Formula	Space group	Case	Theory	Remark	Result
W (wolfram)	No. 229	unsupported (110) film with a thickness of 0.67 nm, made, 3 atomic layers thick, top surface covered by an ordered chlorine overlayer at 7 atoms nm⁻², T = 300 K, current ∥ [1-1-1]	PBEsol + non-self-consistent spin-orbit coupling on rescaled r²SCAN geometries	not checked against measurements; the adsorbed atoms are so close that they probably repel and overlap	ballistic conductance per width 8.29 G₀/nm; ballistic conductance per cross-sectional area 0.960 ×10¹⁵ S/m²; ratio to the bulk's ballistic conductance per area 1.10; ratio to the bulk's conductivity (at the same constant relaxation time) 0.630; ratio to the clean film's ballistic conductance (along the same crystal direction) 0.702
gas-phase reaction Al(Me-amd)(CH3)2 → Al(CH3NC(CH3)NCH2)(CH3)2 + H	-	Me-amd: N,N'-dimethylacetamidinate	r²SCAN-D4//PBE0-D3(BJ)	not checked against measurements	reaction enthalpy at 298 K 341.5 kJ/mol
gas-phase reaction NbMeCl4 → NbCl4 + Me	-	-	a collision-limit estimate on PBE0-D3(BJ)	not checked against measurements	log10 of an upper bound on the high-pressure rate constant in s⁻¹ (200 °C) 0.6; log10 of an upper bound on the high-pressure rate constant in s⁻¹ (300 °C) 3.6; log10 of an upper bound on the high-pressure rate constant in s⁻¹ (400 °C) 5.8
beta-trisilicon tetranitride	-	pair made of a N vacancy and Mg replacing Si (VN–MgSi), N site, CN = 3 (Si), d_avg = 1.73 Å, M = 0 μB (q = +1), 1 μB (q = 0)	r²SCAN + one-dimensional multiphonon theory with HSE06 coupling	a lower electronic state was found; one charge is never the lowest (negative U); the carrier changes its orbital on the way; other routes probably dominate; such values missed their lab check badly, and real capture can be far faster	direct multiphonon capture cross-section at 300 K (hole capture at charge 0) 8.1e-18 cm²
hydroxylated α-Al2O3(0001) (15.3 bridging OH/nm²)	-	ordered monolayer of the silanetriol C11H26O4Si (O-H* + R-Si(OH)3 → O-Si(OH)2R* + H2O, R = 11-hydroxyundecyl), coverage 5.11 molecules nm⁻², 1 per surface cell	rev-vdW-DF2	this kind of calculation missed its lab check; such tilts were far too large; the silanes aren't cross-linked	tilt of the tails from the surface normal 13 degrees
amorphous mixed oxide of indium, gallium and zinc in the atomic proportions 2:1:1	-	In atom (bonded to 5 O; 3.91 Å from the defect) at interstitial H (charge -1; as a hydroxyl; nearest metals Zn at 2.1 Å, Zn at 2.3 Å, Ga at 2.3 Å, In at 2.7 Å and In at 3.0 Å)	r²SCAN	such values missed their lab check, which had only other elements; a learned potential made the glass; it may ionize in a larger cell; metals trap two of the electrons, and in HSE06 such forms are almost never as stable as charge +1	quadrupole coupling C_Q of ¹¹⁵In 220 MHz; field-gradient asymmetry η 0.68
NiSi (nickel monosilicide)	No. 62	unsupported (001) film with a thickness of 3.06 nm, made, [100] transport at 300 K, 44 atomic layers, two Si-terminated surfaces with an as-cut outer Si–Ni interlayer distance of 0.59 Å	PBEsol on rescaled r²SCAN geometries	not checked against measurements; a slightly lower magnetic state may exist	ballistic conductance per width 21.5 G₀/nm; ballistic conductance per cross-sectional area 0.546 ×10¹⁵ S/m²; ratio to the bulk's ballistic conductance per area 0.835; ratio to the bulk's conductivity (at the same constant relaxation time) 0.697
a shorted capacitor of wurtzite AlN (0001) between TiN(110) electrodes	-	8 cation planes thick, rock-salt TiN strained to fit the film, abrupt single-domain model, planes counted from the interface that the polarization points away from	r²SCAN+rVV10	not checked against measurements; the electrode is strained by up to 6.0%	density of states at the Fermi level in cation plane 1 0.0044 per eV per cation; density of states at the Fermi level in cation plane 2 0.00045 per eV per cation; density of states at the Fermi level in cation plane 3 5.6e-05 per eV per cation; density of states at the Fermi level in cation plane 4 1e-05 per eV per cation; density of states at the Fermi level in cation plane 5 5.9e-05 per eV per cation; density of states at the Fermi level in cation plane 6 0.00044 per eV per cation
amorphous InGaZnO4 cooled from the melt at 270 K/ps	-	O atom (bonded to 2 Ga and 1 Zn; 3.53 Å from the defect) at interstitial H (charge -1; as a hydroxyl; nearest metals In at 2.7 Å, In at 2.8 Å, Ga at 3.2 Å, In at 3.5 Å and Zn at 3.5 Å)	LAK on r²SCAN geometries	such values missed their lab check; a learned potential made the glass; it may ionize in a larger cell; metals trap two of the electrons, and in HSE06 such forms are almost never as stable as charge +1	quadrupole coupling C_Q of ¹⁷O 4.32 MHz
amorphous In-Ga-Zn oxide (In:Ga:Zn = 1:1:2)	-	O atom (neighbours Zn at 1.97 Å (which has 4 O), Zn at 2.01 Å (3 O), Zn at 2.03 Å (4 O), In at 2.17 Å (6 O); 3.1 Å from the defect) at an O vacancy (charge 0; the missing O was bonded to 1 Ga and 2 Zn; nearest metals Ga at 1.5 Å, Zn at 1.6 Å, Zn at 2.0 Å, Zn at 3.5 Å and Zn at 3.6 Å), 1 eV broadening, energy scale calibrated to ZnO's measured peak	r²SCAN with half a core hole	such values missed their lab check; a learned potential made the glass	onset of the O K-edge absorption (where the cross-section reaches 0.25 Mb) 531.68 eV; centroid of the O K-edge absorption (over 528 to 548 eV) 538.67 eV; peak energy of the O K-edge absorption (1st of 4 peaks) 534.4 eV; peak energy of the O K-edge absorption (2nd of 4 peaks) 538.2 eV; peak energy of the O K-edge absorption (3rd of 4 peaks) 541.9 eV; peak energy of the O K-edge absorption (4th of 4 peaks) 546.1 eV
gaseous As(NCO)3	-	name: tris(isocyanato)arsine	PBE0-D3(BJ)//ωB97X-D3(BJ)	not checked against measurements	vertical ionization energy 10.37 eV; adiabatic ionization energy 9.77 eV; adiabatic electron affinity 1.68 eV; anion vertical detachment energy 3.81 eV
isolated Ar⁰–Mn⁰ atom pair	-	lowest state found, E(AB) − E(A) − E(B)	scalar-relativistic r²SCAN	not checked against measurements	interaction energy (1.8 Å apart) 3.658 eV; interaction energy (2 Å apart) 1.896 eV; interaction energy (2.2 Å apart) 1.080 eV; interaction energy (2.4 Å apart) 0.667 eV; interaction energy (2.6 Å apart) 0.432 eV; interaction energy (2.8 Å apart) 0.283 eV
atomic O adsorbed on α-quartz SiO2(0001) with 9.7 geminal silanols per nm²	-	areal density of adsorbates: 0.70 nm⁻²	r²SCAN+rVV10	at best metastable, as a reacted form is lower in r2SCAN+rVV10; a bond of the surface opens	net Bader charge on the adsorbate -0.85 e; vacuum level shift on adsorption 0.12 eV; magnitude of the adsorbate's Hirshfeld spin moment 0.00 μB
wurtzite-structure ZnO alloyed with Mg at 50% cation-site occupancy, Mg atoms filling entire columns along c	-	mechanically free, Zn24Mg24O48 cell, homogeneous polarity inversion along the layered hexagonal pathway	r²SCAN+rVV10	-	spontaneous polarization (half the charge switched along c) 80.8 μC/cm²; mean travel of the anions relative to the cations 1.178 Å; effective charge of an anion over its travel -2.01 e
TiN (100), bare	-	reaction Hf(OiPr)4 → C12H27HfO4* + H* (by C-H scission, with the H going to the surface's N; Hf(OiPr)4 = tetraisopropoxohafnium), at a gas pressure of 10 Pa, in a 1.78 nm² simulation cell	transition-state theory on r²SCAN+rVV10	this method missed its lab check on sticking probabilities; the product can fall back, so it assumes a further step that takes 1 s	log10 of the net rate per site in s⁻¹, ignoring competing reactions (150 °C) -12.8; log10 of the net rate per site in s⁻¹, ignoring competing reactions (250 °C) -10.4; log10 of the net rate per site in s⁻¹, ignoring competing reactions (350 °C) -8.8; log10 of the net rate per site in s⁻¹, ignoring competing reactions (450 °C) -7.7
gas-phase dissociative ionization e⁻ + Ru(EtCp)Me → RuMe + EtCp⁺ + 2 e⁻	-	-	B2GP-PLYP-D3(BJ)//ωB97X-D3(BJ)	not checked against measurements; a ground state's spin is unsure	thermochemical threshold energy at 0 K 12.05 eV
clean Si(100)-p(2×2) with buckled dimers	-	C atom (bonded to 2 H, C and Ga; C-C 1.52 Å, C-Ga 2.04 Å) of intact adsorbed GaEt3, adsorbed at an areal density of 0.85/nm²	HSE06 ΔSCF on r²SCAN+rVV10 geometries	its lab check passed, but had no case like this; at best metastable, as a reacted form is lower	core-level C 1s binding energy (from the vacuum level of the adsorbate-free surface, calibrated to one measured line) 288.12 eV
β-ZrF4(100) surface	-	ligand transfer F* + Si(CH3)3(NMe2) → NMe2* + SiF(CH3)3, which hands NMe2 to a top Zr atom (originally bonded to 6 F), periodic surface cell, 1.54 nm² in area	r²SCAN+rVV10	-	zero-point correction to the activation barrier (from the adsorbed state) -0.03 eV; zero-point correction to the transition-state energy (relative to the separated reactants) -0.02 eV; zero-point correction to the adsorption energy before reaction 0.01 eV; zero-point correction to the reaction energy (from the separated reactants to the separated products) 0.01 eV
AlN (aluminium nitride)	No. 186	Si_Al at the PSF on the (11-20) plane, 1/2[1-101] shift, net charge +1 in units of the elementary charge	r²SCAN	-	Bader charge of Si (on the site nearest the fault plane) 3.13 e; distance from Si to its nearest atom (on the site nearest the fault plane) 1.759 Å; Bader charge of Si (far from the fault) 3.15 e; distance from Si to its nearest atom (far from the fault) 1.775 Å
Ru(0001)-p(2×2)-O (θ = 1/4, hcp sites)	-	C atom (bonded to O and Ru, and to 3 Ru of the surface; one of 3 alike) of intact adsorbed tricarbonyl(2,3-dimethylbutadiene)ruthenium, adsorbed at an areal density of 0.99/nm²	RPBE ΔSCF on r²SCAN+rVV10 geometries	not checked against measurements; at best metastable, as a reacted form is lower	core-level C 1s binding-energy shift (relative to C bonded to O and Ru in gaseous Ru(dmbd)(CO)3, after adding the adsorbate-free surface's work function) -2.22 eV
gaseous Ti(SH)2	-	name: bis(sulfanyl)titanium	ωB97M-V//ωB97X-D3(BJ)	not checked against measurements; a ground state's spin is unsure	adiabatic electron affinity 1.38 eV
unmodified cobalt (0001)	-	ordered monolayer of the sulfonic acid C8H18O3S (R-SO3H → RSO3* + ½ H2, R = octyl)	r²SCAN+rVV10 on rev-vdW-DF2 geometries	not checked against measurements; a small difference, which magnifies errors	reaction energy per added molecule (on going from 3.17 to 3.81 per nm², negative if favourable) -2.3 eV; reaction energy per added molecule (on going from 3.81 to 4.76 per nm², negative if favourable) -2.2 eV
initially bare bixbyite In2O3(111), after replacing 5.1 O per nm² by S	-	reaction O(surface) + H2S(g) → S(surface) + H2O(g), periodic surface cell, 1.78 nm² in area	r²SCAN+rVV10	not checked against measurements	mean reaction energy (from zero up to this coverage) -1.01 eV; mean reaction energy (from 3.4 per nm² up to this coverage) -0.65 eV
Hf0.5Zr0.5O2 (polar orthorhombic, Pca2_1) co-doped with Al on 12.5% and Ce on 6.25% of cation sites, with charge-compensating vacancies on 3.12% of the O sublattice	-	cell relaxed to zero stress, single Hf13Zr13Al4Ce2O62 SQS, lowest-energy polarization inversion path found with no imposed uniformity, 32 f.u.	GGA-PBEsol	not checked against measurements	switching barrier 54.9 meV per formula unit